DFT (PBE) gives Ti_{Fe} in bcc iron (substituted fraction x = 1/32) (remark: doubtful) a lattice constant a of 2.841 Å, an average distance from the dopant site to its 8 nearest neighbors of 2.496 Å and a change in average atomic volume of 1.226 %.
DFT (PBE) gives Zn2CaSi2 (Imm2) a lattice constant a of 4.088 Å, a b of 4.366 Å, a lattice parameter c of 10.34 Å, a theoretical density of 4.086 g cm⁻³, a mean nearest-neighbour distance of 2.606 Å and a shortest nearest-neighbor distance of 2.411 Å.